Computed values

LiS8 (C2, #5) by DFT-PBEsol → electronic density of states near the Fermi level (within about 0.2 eV) 0.249 states/eV per atom
BaCu2O2 (I41/amd, #141), at 3 gigapascals by DFT (r2SCAN) → directionally averaged lattice thermal conductivity κL at 300 K 3.574 W/m-K, lattice thermal conductivity perpendicular to the c axis at 300 K 3.877 W/m-K, κph ∥ c at 300 K 2.967 W/m-K, mean κ_lat of the monoisotopic crystal at T = 300 K 3.595 W/m-K
In5P3AsSb (Cm, #8) by DFT (r2SCAN) (remark: without LO-TO splitting) → highest Γ-point phonon frequency 324 1/cm
NbPd6Sn (P4/mmm) by WC → electronic density of states near the Fermi level (within about 0.2 eV) 0.577 states/eV per atom
FrRb3I4 (Cmmm, #65) by r2SCAN+D3(BJ)-ATM → volume per atom 52.4 Å³ per atom
InGa5Sb6 (P31m, #157) by DFT (r2SCAN) → volume per atom 29.8 Å³ per atom
SrHN (I4mm, #107) by DFT (r2SCAN) → formation energy -0.80 eV/atom
AgGeSb (P63mc, #186) by WC (remark: doubtful) → electronic density of states near the Fermi level (within about 0.2 eV) 0.461 states/eV per atom
In2GaAs3 (I-4m2, #119) by PET-OMat-S (machine-learned potential) → formation energy -0.25 eV/atom
NiCuIn4 (P4/mmm, #123), at 3 gigapascals by DFT (r2SCAN) → length of lattice vector a 4.341 angstrom, c-axis length 6.179 angstrom, crystallographic density Dx 8.292 g/cm^3, ⟨dNN⟩ 2.650 angstrom, minimum first-shell coordination distance d_min of Cu 2.686 angstrom, largest Cu–ligand distance in the first coordination shell 2.686 angstrom
SrPbAlNbO6 (F-43m, #216) by DFT-PBEsol → formation energy -2.71 eV/atom
CdBeSSe (Cm, #8) by DFT-PBEsol → εs 9.9
Cd4Br3Cl5 (Pm) by DFT (LDA) → volume per atom 23.6 Å³ per atom
orthorhombic platinum silicide, uniaxial [001] strain of +2% by DFT-PBEsol → lowest optical phonon frequency at Γ (imaginary shown as negative) 17.44 1/cm
ZrAl2Ge (I4/mmm, #139) by PET-OMAD-S (machine-learned potential) → volume per atom 17.1 Å³ per atom
8H-silicon carbide, (0001)-plane biaxial strain: +1% by PBEsol+D3 → calculated bandgap 1.60 eV; vs experiment: unstrained SiC (8H, P63mc): band gap 2.86 eV (indirect, exciton gap)
TaNbRu (I4mm) by PET-MAD-S 1.6 (machine-learned potential) → formation energy -0.28 eV/atom
YZrSn (P4/nmm, #129), at the lattice parameters of YZrBi by r2SCAN+rVV10 → electronic density of states near the Fermi level (within about 0.2 eV) 0.672 states/eV per atom
Mo3S3Se2Te (Cm), +1.5% biaxial strain in the (001) plane, other dimensions held by rVV10 → strain energy 6.028 meV atom⁻¹, mean in-plane stress σ∥ (positive = tensile) 2.998 GPa
BaCaLaNbO6 (I-4, #82) by BEEF-vdW (remark: doubtful) → harmonic mean of the directional hole effective masses 2.551 m0
Al2SiTe (I-42d), +1.5% shear strain between [001] and [100] by DFT-PBEsol → calculated minimum direct energy gap 0.901 eV
CsBaF3 (R3c, #161), at the lattice parameters of FrBaF3 by DFT (r2SCAN) → calculated minimum direct energy gap 6.418 eV
Ba2TaSnO6 (P4/mmm, #123) by HSE03 → electronic density of states near the Fermi level (within about 0.2 eV) 0.082 states/eV per atom
RbLi2ScSb2 (P-3m1, #164) by SG4 → calculated bandgap 0.33 eV
TiRh2Sn (I4/mmm, #139) by DFT-PBEsol → electronic density of states near the Fermi level (within about 0.2 eV) 0.578 states/eV per atom, ⟨vF⟩ 2.455 10⁵ m/s, isotropic shear modulus μ (Hill approximation) 79.89 GPa, Hill Young's modulus EH 212.3 GPa, C11 270.0 GPa, C12 173.7 GPa
Ru3Zn (P4/mmm, #123) by DFT (r2SCAN) → lowest optical phonon frequency at Γ (imaginary shown as negative) 146.2 1/cm
yttrium nickel borocarbide (I4/mmm, #139), (100)-plane biaxial strain: +1.2% by DFT-PBEsol → volume per atom 10.7 Å³ per atom
Rb3CdH5 (I4/mcm, #140), (001)-plane biaxial strain: +0.8% by DFT (r2SCAN) (remark: without LO-TO splitting) → highest Γ-point phonon frequency 1430 1/cm
Zr3S4Te2 (P-3m1, #164), at 1.5 gigapascals by r2SCAN+rVV10 → electronic density of states near the Fermi level (within about 0.2 eV) 0.216 states/eV per atom
IrPtGe4 (P4/mmm) by MACE-MPA-0 (machine-learned potential) → bulk modulus B0 133 GPa
CdZr2N (R-3m, #166) by DFT-PBEsol → lowest optical phonon frequency at Γ (imaginary shown as negative) 88.06 1/cm, phonon-induced electrical resistivity parallel to the basal plane at 300 K 26.41 μΩ cm, c-axis resistivity due to electron-phonon scattering at 300 K 34.62 μΩ cm, EPC constant λ 0.409, 300 K electron mean free path 5.800 nm
KAg2AlF6 (Fm-3m) by DFT (r2SCAN) (remark: doubtful) → harmonic mean of the directional hole effective masses 5.100 m0